CuBeGaSe<sub>3</sub> (Cm), at 600 K by r2SCAN => frequency at which the normalised accumulated lattice thermal conductivity reaches 50% 39 cm-1, frequency at which the normalised accumulated lattice thermal conductivity reaches 90% 93 cm-1
BiGaRuO<sub>6</sub> (P4<sub>2</sub>nm), at 600 K by r2SCAN => frequency at which the normalised accumulated lattice thermal conductivity reaches 50% 69 cm-1, frequency at which the normalised accumulated lattice thermal conductivity reaches 90% 192 cm-1
CuSiAsS (R3m), at 600 K by r2SCAN => frequency at which the normalised accumulated lattice thermal conductivity reaches 50% 47 cm-1, frequency at which the normalised accumulated lattice thermal conductivity reaches 90% 135 cm-1
MgBe<sub>2</sub>N<sub>2</sub> (P-3m1), at 300 K by r2SCAN => frequency at which the normalised accumulated lattice thermal conductivity reaches 50% 219 cm-1, frequency at which the normalised accumulated lattice thermal conductivity reaches 90% 495 cm-1
KSi<sub>2</sub>N<sub>3</sub> (Cmc2<sub>1</sub>), at 600 K by r2SCAN => frequency at which the normalised accumulated lattice thermal conductivity reaches 50% 119 cm-1, frequency at which the normalised accumulated lattice thermal conductivity reaches 90% 429 cm-1
PbFCl-type NdSeF, at 300 K by r2SCAN => frequency at which the normalised accumulated lattice thermal conductivity reaches 50% 68 cm-1, frequency at which the normalised accumulated lattice thermal conductivity reaches 90% 161 cm-1
IrBiP (P2<sub>1</sub>/c), at 600 K by r2SCAN => frequency at which the normalised accumulated lattice thermal conductivity reaches 50% 58 cm-1, frequency at which the normalised accumulated lattice thermal conductivity reaches 90% 101 cm-1
KNdGeS<sub>4</sub> (P2<sub>1</sub>), at 300 K by r2SCAN+rVV10 => frequency at which the normalised accumulated lattice thermal conductivity reaches 50% 32 cm-1, frequency at which the normalised accumulated lattice thermal conductivity reaches 90% 122 cm-1
C8H10O8P2U (P21/c), at 300 K by r2SCAN+rVV10 => frequency at which the normalised accumulated lattice thermal conductivity reaches 50% 31 cm-1, frequency at which the normalised accumulated lattice thermal conductivity reaches 90% 164 cm-1
Ba<sub>2</sub>MnO<sub>3</sub>F (P4/nmm), at 300 K by r2SCAN+U => frequency at which the normalised accumulated lattice thermal conductivity reaches 50% 61 cm-1, frequency at which the normalised accumulated lattice thermal conductivity reaches 90% 254 cm-1
La2CoMnO6 (P21/c), at 600 K by r2SCAN+U => frequency at which the normalised accumulated lattice thermal conductivity reaches 50% 53 cm-1, frequency at which the normalised accumulated lattice thermal conductivity reaches 90% 254 cm-1
Sr<sub>2</sub>CuTe<sub>2</sub>F<sub>2</sub> (P-4m2), at 300 K by r2SCAN => frequency at which the normalised accumulated lattice thermal conductivity reaches 50% 40 cm-1, frequency at which the normalised accumulated lattice thermal conductivity reaches 90% 115 cm-1
ZrVSi<sub>2</sub>O<sub>7</sub> (C2), at 300 K by r2SCAN+U => frequency at which the normalised accumulated lattice thermal conductivity reaches 50% 72 cm-1, frequency at which the normalised accumulated lattice thermal conductivity reaches 90% 224 cm-1
Cu2MgIn2S5 (Cm), at 300 K by r2SCAN => frequency at which the normalised accumulated lattice thermal conductivity reaches 50% 33 cm-1, frequency at which the normalised accumulated lattice thermal conductivity reaches 90% 61 cm-1
Mg2Ga2SeS4 (P-3m1), at 600 K by r2SCAN+rVV10 => frequency at which the normalised accumulated lattice thermal conductivity reaches 50% 71 cm-1, frequency at which the normalised accumulated lattice thermal conductivity reaches 90% 125 cm-1
ferrous dititanate (Cmcm), at 600 K by r2SCAN+U => frequency at which the normalised accumulated lattice thermal conductivity reaches 50% 74 cm-1, frequency at which the normalised accumulated lattice thermal conductivity reaches 90% 344 cm-1
Tb<sub>2</sub>SiO<sub>4</sub>Se (Pbcm), at 300 K by r2SCAN => frequency at which the normalised accumulated lattice thermal conductivity reaches 50% 54 cm-1, frequency at which the normalised accumulated lattice thermal conductivity reaches 90% 248 cm-1
Cu2NiO3 (Pmmn), at 300 K by r2SCAN+U => frequency at which the normalised accumulated lattice thermal conductivity reaches 50% 57 cm-1, frequency at which the normalised accumulated lattice thermal conductivity reaches 90% 201 cm-1
BaCaMgSbAs (Cmc21), at 600 K by r2SCAN+rVV10 => frequency at which the normalised accumulated lattice thermal conductivity reaches 50% 40 cm-1, frequency at which the normalised accumulated lattice thermal conductivity reaches 90% 101 cm-1
MgHf<sub>2</sub>O<sub>5</sub> (Cmcm), at 300 K by r2SCAN => frequency at which the normalised accumulated lattice thermal conductivity reaches 50% 49 cm-1, frequency at which the normalised accumulated lattice thermal conductivity reaches 90% 141 cm-1
BaTm<sub>2</sub>Se<sub>4</sub> (Pnma), at 300 K by r2SCAN+rVV10 => frequency at which the normalised accumulated lattice thermal conductivity reaches 50% 39 cm-1, frequency at which the normalised accumulated lattice thermal conductivity reaches 90% 91 cm-1
Ba<sub>2</sub>ScAsO<sub>6</sub> (Fm-3m), at 600 K by r2SCAN => frequency at which the normalised accumulated lattice thermal conductivity reaches 50% 73 cm-1, frequency at which the normalised accumulated lattice thermal conductivity reaches 90% 216 cm-1
RbTlO<sub>2</sub> (R-3m), at 300 K by r2SCAN => frequency at which the normalised accumulated lattice thermal conductivity reaches 50% 67 cm-1, frequency at which the normalised accumulated lattice thermal conductivity reaches 90% 134 cm-1
Ca3Zr2SnN6 (C2/m), at 300 K by r2SCAN => frequency at which the normalised accumulated lattice thermal conductivity reaches 50% 79 cm-1, frequency at which the normalised accumulated lattice thermal conductivity reaches 90% 243 cm-1
CAS2 (P-3c1), at 300 K by r2SCAN => frequency at which the normalised accumulated lattice thermal conductivity reaches 50% 101 cm-1, frequency at which the normalised accumulated lattice thermal conductivity reaches 90% 261 cm-1
Ca<sub>5</sub>Zr<sub>3</sub>F<sub>22</sub> (P2<sub>1</sub>2<sub>1</sub>2), at 300 K by r2SCAN => frequency at which the normalised accumulated lattice thermal conductivity reaches 50% 50 cm-1, frequency at which the normalised accumulated lattice thermal conductivity reaches 90% 181 cm-1
monoclinic samarium orthoniobate, at 300 K by r2SCAN => frequency at which the normalised accumulated lattice thermal conductivity reaches 50% 69 cm-1, frequency at which the normalised accumulated lattice thermal conductivity reaches 90% 301 cm-1
Ag<sub>2</sub>InGaS<sub>4</sub> (I-4), at 300 K by r2SCAN => frequency at which the normalised accumulated lattice thermal conductivity reaches 50% 27 cm-1, frequency at which the normalised accumulated lattice thermal conductivity reaches 90% 92 cm-1
W2N (P63/mmc), at 300 K by r2SCAN => frequency at which the normalised accumulated lattice thermal conductivity reaches 50% 134 cm-1, frequency at which the normalised accumulated lattice thermal conductivity reaches 90% 185 cm-1
Mn<sub>2</sub>GeSe<sub>4</sub> (I-42m), at 600 K by r2SCAN+rVV10 => frequency at which the normalised accumulated lattice thermal conductivity reaches 50% 32 cm-1, frequency at which the normalised accumulated lattice thermal conductivity reaches 90% 80 cm-1
CuBS<sub>2</sub> (P2<sub>1</sub>), at 300 K by r2SCAN => frequency at which the normalised accumulated lattice thermal conductivity reaches 50% 46 cm-1, frequency at which the normalised accumulated lattice thermal conductivity reaches 90% 130 cm-1
ZnBeTe<sub>2</sub> (Pmn2<sub>1</sub>), at 300 K by r2SCAN+rVV10 => frequency at which the normalised accumulated lattice thermal conductivity reaches 50% 36 cm-1, frequency at which the normalised accumulated lattice thermal conductivity reaches 90% 97 cm-1